Calculated properties

Task: estimate the hybrid DFT (HSE06) result for Ni₃Te₄ (C2/m, monoclinic).
Answer: calculated band gap 0.0 eV

Task: estimate the hybrid DFT (HSE06) result for Cu₂NiGeTe₄ (I4̄2m, tetragonal).
Answer: calculated band gap 0.0 eV

Task: estimate the hybrid DFT (HSE06) result for Sr2CaSe3 (P-3m1).
Answer: calculated band gap 3.0 eV

Task: estimate the hybrid DFT (HSE06) result for RbTl₂ZnBr₅ (I4/mcm, tetragonal).
Answer: calculated band gap 3.8 eV

Q: What does DFT (r2SCAN) give for CaGeSi (P2/m, monoclinic)?
A: The calculated band gap is 0.0 eV.

Task: estimate the hybrid DFT (HSE06) result for MoP₂O₇ (C2/c, monoclinic).
Answer: calculated band gap 1.8 eV

Q: What does r2SCAN+rVV10 give for La₅Sb₄S (I4/m, tetragonal)?
A: The calculated band gap is 0.0 eV.

Task: estimate the hybrid DFT (HSE06) result for BaNiTeO6 (P312).
Answer: calculated band gap 3.2 eV

Task: estimate the hybrid DFT (HSE06) result for MgPdF₄ (Cmmm, orthorhombic).
Answer: calculated band gap 4.0 eV

Q: What does hybrid DFT (HSE06) give for Ag₂HPO₄ (P3₁12, trigonal)?
A: The calculated band gap is 2.9 eV.

Task: estimate the DFT (r2SCAN) result for K₂Ca₂PoO₆ (C2/m, monoclinic).
Answer: calculated band gap 2.1 eV

Q: What does hybrid DFT (HSE06) give for CeEuAgTe₂Se (Cmcm, orthorhombic)?
A: The calculated band gap is 1.3 eV.